First-principles data

Formula	Symmetry	Case	Theory	Remark	Result
(11-20)-oriented FrScSe2 surface	P63/mmc	6.0 Å thick film	DFT-HSE06	-	ionization potential (IP) 4.16 eV
(100)-oriented MgGa2SiAs4 surface	I-42m	11.5 Å thick film	DFT-r2SCAN	-	theoretical E_gap 0.00 eV
SrCa2Cr3Ni3P6	F222	-	DFT-r2SCAN	-	ρ 4.637 g/cm3; mean nearest-neighbour distance 2.415 Å; unit cell dimension a 5.377 Å; b-axis length 11.32 Å; unit-cell parameter c 16.13 Å; average distance from Sr to its 22 nearest neighbors 3.449 Å
Y2Co2Zn	P4/mbm	Ga_Zn, site fraction 1/6	DFT-r2SCAN	doubtful: the cells may be in different spin or electronic states, so their differences needn't come from the stated change	ΔE_sub -2.29 eV
TiCo4Ge6	-	slab cut parallel to the (100) plane, film thickness ~9 Å, plane indexed on the ordered lattice	DFT-PBEsol	-	unit cell dimension a 6.066 Å; b-axis length 8.483 Å; mean nearest-neighbour distance 2.318 Å; z_max − z_min of the atomic positions 8.071 Å
PtAg2	P-3m1	-	DFT (LDA)	-	D(E) averaged from about 0.2 eV below to about 0.2 eV above EF 0.366 states/eV per atom; Fermi velocity averaged over the Fermi surface 8.751 10⁵ m/s
(110)-oriented L10 CoNi surface	-	10.3 Å thick film	WC	doubtful: it includes the strain energy of another functional's geometry	surface energy σ 3.01 J/m2
TiCuAl	I4mm	Au_Cu, site fraction 1/9	r2SCAN+rVV10	-	D(E) averaged from about 0.4 eV below to about 0.4 eV above EF 0.640 states/eV per atom
(11-20)-oriented KIrSe2 surface	R-3m	11.6 Å thick film	DFT-HSE06	doubtful: it includes the strain energy of another functional's geometry	surface energy σ 0.79 J/m2
Ru3Co4Ge2Si2	P3m1	neutral Ge_Si (7-fold site), cell size N_atoms = 33	DFT-r2SCAN	-	D(E) averaged from about 0.4 eV below to about 0.4 eV above EF 0.789 states/eV per atom; spin polarisation in the vicinity of the Fermi level -27.73 %; total spin magnetic moment of the cell 14.57 μ_B; highest spin magnetic moment among all atomic sites 1.979 μ_B
CrNbCN	P4/mmm	P_N, site fraction 1/8	DFT-PBEsol	-	ΔE_sub 2.38 eV
Ba4ZnAl	P4/mmm	neutral Ar_i, cell size N_atoms = 24	DFT-r2SCAN	-	largest host-atom relaxation distance 0.520 Å
Mn2Ga5	P4/mbm	(100) surface, 13.0 Å film	DFT-r2SCAN	doubtful: it includes the strain energy of another functional's geometry	surface energy σ 1.12 J/m2
Rb4K2Fe2O5	Cm	Ni_Fe (site 1 of 2), site fraction 1/4	DFT-r2SCAN	-	unit cell dimension a 6.946 Å; b-axis length 11.56 Å; unit-cell parameter c 6.867 Å; ⟨d⟩ from the doped site to its 3 NNs 1.835 Å; ΔV_atom/V_atom -0.920 %
LaCu2GaSn	P4/nmm	-	DFT-r2SCAN	-	atomic volume 19.8 Å^3/atom
TaNiCu	P-6m2	-	PET-OMat-S (machine-learned potential)	-	elastic constant C44 45.06 GPa; νH 0.325; polycrystalline longitudinal sound velocity 4.807 km/s; vt (polycrystal) 2.450 km/s; θD from the mean sound velocity 344.0 K
(100)-oriented Ba2MgBi2 surface	Cmc21	9.9 Å thick film	r2SCAN+D4+SOC	doubtful: it includes the strain energy of another functional's geometry	surface energy σ 0.69 J/m2
(110)-oriented RhCo4 surface	I4/mmm	5.4 Å thick film	DFT-PBEsol	-	D(E) averaged from about 0.2 eV below to about 0.2 eV above EF 1.534 states/eV per atom; spin polarisation in the vicinity of the Fermi level -61.71 %; highest spin magnetic moment among all atomic sites 1.950 μ_B
TaIr8Al27	Cm	close pair	DFT-PBEsol	doubtful	defect pairing energy (negative when pairing is favourable) -0.305 eV
BaPtPdIn2	P4/nmm	-	WC	doubtful: it includes the strain energy of another functional's geometry	enthalpy of formation -0.65 eV per atom
ordered Hf0.4Zr0.6N	I4/mmm	-	DFT-PBEsol	without LO-TO splitting	highest Γ-point phonon frequency 536 cm-1
Ni2Ag2In5Bi	P3m1	-	optPBE-vdW	doubtful: it includes the strain energy of another functional's geometry	enthalpy of formation 0.05 eV per atom
ZrTaN3	Pnma	-	DFT-r2SCAN	-	unit cell dimension a 5.736 Å; b-axis length 3.095 Å; unit-cell parameter c 12.08 Å
(010)-oriented Ni6GaAl5 surface	Cmmm	6.1 Å thick film	DFT (LDA)	doubtful: it includes the strain energy of another functional's geometry	surface energy σ 1.96 J/m2
CaSn2S5	Pmmn	sheet, 3 layers	DFT (LDA)	-	conduction band minimum below the vacuum level 5.34 eV
K2SrCd2O4	C2/m	-	DFT-PBEsol	doubtful	directionally averaged hole effective mass (harmonic mean) 1.548 m_e
(100)-oriented ordered Si1.5Ge0.5C surface	Pmn21	9.3 Å thick film	vdW-DF3-opt2	-	conduction band minimum below the vacuum level 4.88 eV
HfSe3	P21/m	Ni_Se (site 1 of 3), site fraction 1/24	PET-OMat-S (machine-learned potential)	doubtful: it includes the strain energy of another functional's geometry	ΔE_sub 0.69 eV
Y7Au2Te2	Imm2	Se_Te (8-fold site), site fraction 1/6	r2SCAN-L	-	D(E) averaged from about 0.4 eV below to about 0.4 eV above EF 0.923 states/eV per atom
(110)-oriented β-cristobalite-type GeO2 surface	I-42d	9.0 Å thick film	DFT (LDA)	-	conduction band minimum below the vacuum level 6.10 eV
anti-NiAs-type NbN	-	H_N, site fraction 1/18	SOGGA	doubtful: it includes the strain energy of another functional's geometry	ΔE_sub 2.93 eV
MgZr2In	I4/mmm	-	DFT-r2SCAN	-	D(E) averaged from about 0.2 eV below to about 0.2 eV above EF 0.852 states/eV per atom; Fermi velocity averaged over the Fermi surface 3.868 10⁵ m/s